{"formula": "reaction 5 MoOCl4(g) + 26 SiH2I2(g) → Mo5Si3(s) + 5 SiCl4(g) + 13 SiI4(g) + 5 SiO(g) + 26 H2(g)", "xc": "ωB97M(2) with measured sublimation enthalpies and rev-vdW-DF2's formation energy of the solid", "remark": "the same calculation in ωB97M-V missed its lab check", "heat of reaction at 298 K (ΔH) [eV]": -14.93}
{"formula": "reaction Ir(CH2CHCH2)(CO)3(g) + HCHO(g) → Ir(s) + CH2CCH2(g) + 4 CO(g) + 3/2 H2(g)", "xc": "ωB97M-V with measured sublimation enthalpies", "remark": "this method missed its lab check", "heat of reaction at 298 K (ΔH) [eV]": 2.29}
{"formula": "the reaction WCl6(g) + 6 HI(g) → W(s) + 3 I2(g) + 6 HCl(g)", "xc": "ωB97M(2) with measured sublimation enthalpies", "remark": "the same calculation in ωB97M-V missed its lab check", "heat of reaction at 298 K (ΔH) [eV]": 0.83}
{"formula": "reaction Co(EtCp)2(g) + 5/3 (CH3)2NNH2(g) → Co(s) + 7 C2H4(g) + 10/3 HCN(g)", "xc": "ωB97M-V with measured sublimation enthalpies", "remark": "this method missed its lab check", "heat of reaction at 298 K (ΔH) [eV]": 5.14}